1. Pb3 S1 Te2 [I4/mmm, No. 139], neutral v_Pb center (next to 1 S and 5 Te), 30-atom supercell, referenced to the pure elements: SevenNet-l3i5 (machine-learned potential) energy of formation 0.9 eV
2. C2 Nb1 V1 [P-6m2, No. 187], neutral Va_Nb center, 36-atom supercell, referenced to the pure elements: DFT (PBEsol) energy of formation 4.1 eV
3. Pt (platinum) [Fm-3m, No. 225], neutral H_i center, 27-atom supercell, referenced to the pure elements: AM05 (remark: doubtful: it includes the strain energy of another functional's geometry) energy of formation 0.4 eV
4. Ge2 Pb1 Si1 [Pmn21, No. 31], neutral v_Ge center (next to 1 Pb and 3 Si), 32-atom supercell, referenced to the pure elements: SevenNet-l3i5 (machine-learned potential) energy of formation 0.9 eV
5. GeTe (germanium telluride) [Cm, No. 8], neutral Ge_Te center, -1.6% biaxial (10-10) strain, 32-atom supercell, Ge-rich conditions: MACE-MPA-0 (machine-learned potential) energy of formation 0.9 eV
6. Cu2CdSiSe4 [I-4], neutral Cd vacancy, 32-atom cell, from the pure elements: DFT (PBE) energy of formation 1.5 eV
7. Re1 S1 Te1 [I-4m2, No. 119], neutral H_i center, 24-atom supercell, referenced to the pure elements: DFT (PBEsol) energy of formation 1.3 eV
8. Ge1 Si9 [I-4m2, No. 119], neutral Ge_Si center (site 4 of 5), in the germanium-rich limit, using a cell of 50 atoms: DFT (PBEsol) energy of formation 0.1 eV
9. Mo2 S2 Se1 Te1 [P3m1, No. 156], neutral Te_Mo center (next to 6 S), 24-atom supercell, referenced to the pure elements: PBE+D3(BJ) energy of formation 5.1 eV
10. Pb4SSe3 [P4/mmm], neutral Se-on-S antisite, 32-atom cell, from the pure elements: r2SCAN meta-GGA energy of formation -0.1 eV
11. Hf1 N2 W1 [P3, No. 143], neutral W_Hf center (6-fold site), 36-atom supercell, referenced to the pure elements: SevenNet-l3i5 (machine-learned potential) energy of formation 2.8 eV
12. As1 B2 Ga1 Sb2 [Cm, No. 8], neutral Ga_B center, 30-atom supercell, referenced to the pure elements: PET-MAD-S 1.6+D3(BJ) (machine-learned potential) energy of formation -0.3 eV
13. delafossite CuInO2 [R-3m], neutral In-on-Cu antisite, 28-atom cell, from the pure elements: MACE-MPA-0 (machine-learned potential) energy of formation 0.0 eV
14. Mo1 Si8 W3 [P2/m, No. 10], neutral W_Si center (site 3 of 4), 24-atom supercell, referenced to the pure elements: MACE-MPA-0 (machine-learned potential) energy of formation 3.0 eV
15. YAlO3 [Pnma], neutral Al-on-Y antisite, 40-atom cell, from the pure elements: DFT (PBEsol) (remark: doubtful: it includes the strain energy of another functional's geometry) energy of formation 3.6 eV
16. cubic spinel zinc indium sulfide, neutral Zn_In center, 28-atom supercell, referenced to the pure elements: PBE+D3(BJ) (remark: doubtful: it includes the strain energy of another functional's geometry) energy of formation 1.4 eV
17. Cu2O [Pn-3m], neutral Cu vacancy, 24-atom cell, O-rich: DFT (PBEsol) energy of formation -0.1 eV
18. GaAl5P6 [P3m1], neutral Al vacancy (site 5 of 5), 36-atom cell, from the pure elements: PET-OMat-S (machine-learned potential) energy of formation 4.9 eV
19. YB6 (yttrium hexaboride) [Pm-3m, No. 221], neutral Y_i center, in the yttrium-rich limit, using a cell of 28 atoms: DFT-LDA (remark: doubtful) energy of formation 3.9 eV
20. rocksalt titanium carbide [Fm-3m, No. 225], neutral C_i center, in the titanium-rich limit, using a cell of 32 atoms: r2SCAN meta-GGA (remark: doubtful: it includes the strain energy of another functional's geometry) energy of formation 5.7 eV
21. rocksalt zirconium nitride [Fm-3m, No. 225], neutral H_i center, in the zirconium-rich limit, using a cell of 32 atoms: DFT (PBEsol) energy of formation 1.3 eV
22. Ge2 Ir1 Ni7 Si6 [Pm, No. 6], neutral Si_Ge center (next to 1 Ir, 5 Ni and 2 Si), 32-atom supercell, referenced to the pure elements: DFT-LDA (remark: doubtful: it includes the strain energy of another functional's geometry) energy of formation -0.5 eV
23. GaAl4 [P-1], neutral B interstitial, 35-atom cell, Al-rich: PBE+D4 (remark: doubtful: it includes the strain energy of another functional's geometry) energy of formation 1.1 eV
24. Ge7 Si3 [Cm, No. 8], neutral v_Si center (site 3 of 3), in the germanium-rich limit, using a cell of 30 atoms: DFT (PBE) (remark: doubtful: it includes the strain energy of another functional's geometry) energy of formation 2.3 eV
25. MoN (molybdenum mononitride) [P63/mmc, No. 194], neutral H_i center, in the molybdenum-rich limit, using a cell of 32 atoms: DFT (PBE) energy of formation 1.8 eV
26. Mo4 S5 Se3 [P3m1, No. 156], neutral v_Se center (site 3 of 3), 36-atom supercell, referenced to the pure elements: PBE+D3(BJ) energy of formation 2.7 eV
27. WGe2 (tungsten digermanide) [I4/mmm, No. 139], neutral H_i center, in the tungsten-rich limit, using a cell of 48 atoms: optB88-vdW (remark: doubtful: it includes the strain energy of another functional's geometry) energy of formation 1.3 eV
28. spinel Lu2CdSe4, neutral Cd_Lu center, 28-atom supercell, referenced to the pure elements: MACE-MPA-0 (machine-learned potential) energy of formation 3.9 eV
29. Nb3 S8 Sn1 [Imm2, No. 44], neutral v_S center (site 3 of 4), 24-atom supercell, referenced to the pure elements: r2SCAN meta-GGA (remark: doubtful: it includes the strain energy of another functional's geometry) energy of formation 2.3 eV
30. In2Ga2AlP5 [Cm], neutral Ga-on-P antisite (next to 2 Al, 1 Ga and 1 In), 30-atom cell, from the pure elements: DFT (PBEsol) energy of formation 2.9 eV
31. rocksalt scandium nitride [Fm-3m, No. 225], neutral v_Sc center, in the scandium-rich limit, using a cell of 32 atoms: DFT (PBE) energy of formation 9.1 eV
32. 2Ha-tantalum diselenide, neutral v_Se center, in the tantalum-rich limit, using a cell of 24 atoms: r2SCAN meta-GGA (remark: doubtful: it includes the strain energy of another functional's geometry) energy of formation 0.9 eV